Formula, Symmetry, Method, Result
Al₅Co₂Hf₂Pd, P4/mbm, DFT (r2SCAN), "electrons per atom (filled shells, Al 3p) 2.3; band centre from the Fermi level (filled shells, Al 3p) -3.66 eV"
Ag₅Sc₄Y, P4/mmm, DFT (r2SCAN), reflectance (450 nm) 37 %; reflectance (550 nm) 36 %; reflectance (633 nm) 45 %; reflectance (650 nm) 48 %
PuGa2, P6/mmm, DFT (r2SCAN), magnetisation 1.11 T; spin polarisation at Fermi level 33 %
CuO₅OsRa, C2/c, r2SCAN+U, states at the Fermi level 0.19 per eV per atom
C₁₄H₉NOS, P2₁, r2SCAN+rVV10, "electrons per atom (filled shells, C 2p) 2.8; band centre from the valence band top (filled shells, C 2p) -4.59 eV; electrons per atom (filled shells, H 1s) 0.7; band centre from the valence band top (filled shells, H 1s) -5.52 eV; electrons per atom (filled shells, O 2p) 4.5; band centre from the valence band top (filled shells, O 2p) -3.42 eV"
Fe₅Mn₃, Cmmm, DFT (r2SCAN), mean Bader basin volume (Mn) 12.1 Å³; mean Bader basin volume (Fe) 12.5 Å³
Ni₂Sc₃Y₂, C2/m, DFT (r2SCAN), calculated band gap 0.0 eV
AlBa₂Si, P2₁/m, DFT (r2SCAN), magnetisation 0.066 T; spin polarisation at Fermi level -34 %
Co₃Er₂Ge₅, C2/c, DFT (r2SCAN), mean Bader basin volume (Er) 15.1 Å³; mean Bader basin volume (Co) 13.6 Å³; mean Bader basin volume (Ge) 17.3 Å³
BaO₇Si₂V, Cmcm, r2SCAN+U, mean Bader basin volume (Ba) 22.7 Å³; mean Bader basin volume (V) 8.2 Å³; mean Bader basin volume (Si) 2.7 Å³; mean Bader basin volume (O) 15.6 Å³
In₄S₄Si, Cc, r2SCAN+rVV10, hole mass (along b) 0.37 m_e; hole mass (at 4° from c) 0.77 m_e; hole mass (at 4° from the normal to the bc plane) 3.3 m_e
In₂RuY₈, C2/m, DFT (r2SCAN), mean Bader basin volume (Y) 21.7 Å³; mean Bader basin volume (Ru) 44.2 Å³; mean Bader basin volume (In) 45.9 Å³
InNi₂Pr₂, P4/mbm, DFT (r2SCAN), width of hyperbolic range 0.00 eV; mean interband ε2 from 800 to 2500 nm 43
Br₄CdRbTl, P2₁/m, r2SCAN+rVV10 shifted to the HSE06 gap, onset of direct absorption at 1 per μm 4.64 eV; calculated onset above band gap 0.20 eV; onset of direct absorption at 10 per μm 4.85 eV; direct absorption at 589 nm 0.00 per μm; efficiency of an ideal solar cell 0.5 μm thick by direct absorption 0.0 %
CuGa₃Ti₄, P4/mmm, DFT (r2SCAN), nearest neighbours (Ti–Cu) 2.69 Å; nearest neighbours (Ga–Ga) 2.79 Å; nearest neighbours (Ti–Ga) 2.79 Å
Pd₃Rh₂Ti₄, C2/m, DFT (r2SCAN), plasma frequency 2.88 eV; rms Fermi velocity 2.50 ×10⁵ m/s; resistivity times mean free path 16.9 ×10⁻¹⁶ Ω m²; lowest plasma frequency 2.56 eV; highest plasma frequency 3.35 eV; resistivity times mean free path along best axis 12.0 ×10⁻¹⁶ Ω m²
F₅FeGa, C2/m, r2SCAN+U, bulk modulus 52 GPa
AuInS₂, P2/c, r2SCAN with spin–orbit coupling, valence spin splitting 0.00 meV; valence spin splitting coefficient α 0.00 eV Å; conduction spin splitting 0.00 meV; conduction spin splitting coefficient α 0.00 eV Å
ordered Ba₀.₅Sr₀.₅, P2₁/m, DFT (r2SCAN), elastic constant (C44) 8.4 GPa; elastic constant (C55) 5.3 GPa; elastic constant (C66) 5.5 GPa; elastic constant (C15) 0.0 GPa; elastic constant (C25) -3.5 GPa; elastic constant (C35) 3.6 GPa
At₂Ba₇H₁₂, P6̄, DFT (r2SCAN), nearest neighbours (Ba–H) 2.56 Å; nearest neighbours (H–At) 3.56 Å
F₆KPuTl₂, C2/m, DFT (r2SCAN), magnetisation 0.28 T
Br₆GdIr, C2, r2SCAN+rVV10, nearest neighbours (Ir–Br) 2.51 Å; nearest neighbours (Gd–Br) 2.81 Å
BaCaSn, P4/nmm, r2SCAN shifted to the HSE06 gap, refractive index at long wavelengths 3.65; electronic permittivity 13.3; refractive index at 589 nm 3.73; birefringence at long wavelengths 0.148; birefringence at 589 nm 0.428; onset of direct absorption at 1 per μm 0.67 eV
AgZn, I4₁/amd, DFT (r2SCAN), reflectance (450 nm) 66 %; reflectance (550 nm) 76 %; reflectance (633 nm) 80 %; reflectance (650 nm) 80 %